First-principles data

formula; system; method; remark; result
α-quartz SiO2; iridium-on-silicon substitution, in its lowest form at each charge; DFT-HSE06; "the supercell may bias an open shell's anisotropy; not checked against measurements"; "lowest principal value of the elastic dipole (positive if it expands the crystal) (charge 0) -2.4 eV; middle principal value of the elastic dipole (positive if it expands the crystal) (charge 0) 6.5 eV; highest principal value of the elastic dipole (positive if it expands the crystal) (charge 0) 16.5 eV"
Si dangling bond back-bonded to one Ge, one O and one Si near the interface of HfO2/SiO2 on Si0.75Ge0.25(001) pseudomorphically strained to Si; 0.6 Å into the Si0.75Ge0.25 from interface 1, the upper (001) face of Si0.75Ge0.25 against SiO2, total charge 0, reaction: Si• + HF → Si-F + H; r2SCAN+rVV10 + transition-state theory with a kT/h prefactor; "one path at one site in one model; the released atom ends up bonded, not free; not checked against measurements"; "log10 of the zero-point-corrected reverse rate per second (at 125 °C) -10.1; log10 of the zero-point-corrected reverse rate per second (at 400 °C) -0.5"
anatase TiO2 with 4 Al for Ti and 4 Sb for Ti in 8 formula units; lowest arrangement found, stress-free; DFT (LDA); "the same calculation in r2SCAN+rVV10 missed its lab check; these methods wrongly put other TiO2 phases below rutile"; energy relative to the rutile phase 227.0 meV per formula unit
bare W(110); pentanenitrile adsorbed, 1.13 nm² cell; transition-state theory on r2SCAN+rVV10; -; "Arrhenius activation energy of molecular desorption (250 °C) 4.12 eV; log10 of the prefactor of molecular desorption in s⁻¹ (250 °C) 19.0; log10 of the rate constant of molecular desorption in s⁻¹ (150 °C) -30.2; log10 of the rate constant of molecular desorption in s⁻¹ (250 °C) -20.7; log10 of the rate constant of molecular desorption in s⁻¹ (350 °C) -14.4; log10 of the rate constant of molecular desorption in s⁻¹ (450 °C) -9.8"
fluorinated monoclinic HfO2(-111), with 18.3 F per nm²; C atom (bonded to 2 O and C) of intact adsorbed acetic acid, coverage 0.76 per nm²; r2SCAN ΔSCF on r2SCAN+rVV10 geometries; "its lab check passed, but had no case like this; the surface is metastable, as it has a lower form; a bond of the surface opens; less sure, as electrons probably drifted into a level that the hole pulls down"; core-level C 1s binding energy (from the vacuum level of the adsorbate-free surface, calibrated to one measured line) 296.37 eV
otherwise H-passivated Si(001)-(2×1) surface; band of the umbrella of SiH3 bonded to Ge (2 modes per cell) at the reacting site after the step Si2H6(g) → SiH3* + SiH3* (at neighbouring atoms of two dimers in one row (bare Ge and bare Ge)), 2.4 nm² cell; rev-vdW-DF2; "not checked against measurements; the product may have lower forms"; infrared intensity (per cell, field normal to the surface) 210 km/mol
CH3Cl* -> CH3* + Cl* on γ-TiAl(110) with Al termination; -; rev-vdW-DF2; the program warned about an electronic state; "C-Cl distance in the transition state (breaking bond) 2.38 Å; magnitude of the transition state's imaginary frequency (rigid slab) 356 cm-1; net Bader charge on the adsorbate in the transition state -0.57 e; zero-point correction to the forward barrier -0.08 eV"
the gas-phase dissociation IrCp(NCMe)⁻ → Ir(NCMe) + Cp⁻; NCMe: acetonitrile; ωB97M-V//ωB97X-D3(BJ); not checked against measurements; dissociation energy at 0 K 2.35 eV